Within PET-OMat-S (machine-learned potential), AgAuSn8 (C222, no. 21) (+2% biaxial strain in the (100) plane, other dimensions held) is found to have an energy relative to the unstrained cell of 6.726 meV/atom and a mean in-plane stress, positive in tension of 1.892 GPa.
Rb2TeS2 (Cmc2_1, no. 36) (+2% biaxial strain in the (001) plane) was studied in DFT (LDA), where its energy relative to the unstrained cell equals 3.770 meV/atom and its mean in-plane stress, positive in tension equals 0.992 GPa.
Within DFT-PBEsol, MgBi4O8 (P-1) (+2% biaxial strain in the (001) plane) is found to have an energy relative to the unstrained cell of 5.929 meV/atom and a mean in-plane stress, positive in tension of 3.019 GPa.
Bi2O2Se (I4/mmm) (+3% biaxial strain in the (110) plane) was studied in DFT-r2SCAN, where its energy relative to the unstrained cell equals 15.74 meV/atom and its mean in-plane stress, positive in tension equals 4.455 GPa.